Computed values

With PET-OMAD-S (machine-learned potential), we obtain for GeSn [P63mc, no. 186] (+1% axial strain in the [0001] direction) a volume per atom of 28.7 Å³ per atom.

With r2SCAN, we obtain for Na2AuCuTe2 [P-6m2] a volume per atom of 25.4 Å³ per atom.

With OFR2, we obtain for Ca2AuAl7 [P-4m2] a volume per atom of 20.2 Å³ per atom.

Calculations on tristrontium aluminate [I4/mmm, no. 139] with TM yield a volume per atom of 12.9 Å³ per atom.

Calculations on AgAlZr [P-6m2, no. 187] (-0.75% axial strain in the [0001] direction) with LAK yield a volume per atom of 19.4 Å³ per atom.

Calculations on Be2ZnCdS4 [Pm] with MACE-MPA-0 (machine-learned potential) yield a volume per atom of 18.2 Å³ per atom.

Calculations on selenium tetrafluoride [P21, no. 4] with HSE06+D3(BJ) (remark: doubtful: this method may have relaxed the cell to another structure than the given one) yield a volume per atom of 17.0 Å³ per atom.

Calculations on Cu3Rh [Immm, no. 71] with r2SCAN+rVV10 yield a volume per atom of 12.0 Å³ per atom.

Calculations on MgMoSe4 [P2/c] with PET-OMAD-S (machine-learned potential) yield a volume per atom of 22.7 Å³ per atom.

Calculations on Cu2LaPt [R3m, no. 160] with HSE06 yield a volume per atom of 19.8 Å³ per atom.

Calculations on Al8BaY3 [P3m1, no. 156] with PBEsol yield a volume per atom of 20.9 Å³ per atom.

With PET-OMAD-S (machine-learned potential), we obtain for Si3Sn [R3m, no. 160] a volume per atom of 23.3 Å³ per atom.

Calculations on TiIrPt2 [P4/mmm] with r2SCAN yield a volume per atom of 14.7 Å³ per atom.

Calculations on V2NbSi2 [P4/mbm] with r2SCAN yield a volume per atom of 14.0 Å³ per atom.

Calculations on N3YZr2 [I4/mmm, no. 139] (biaxial ε∥ = -0.5%, (001) plane) with MS-B86bl yield a volume per atom of 12.8 Å³ per atom.

With r2SCAN, we obtain for Hf2N2S [Immm] a volume per atom of 16.4 Å³ per atom.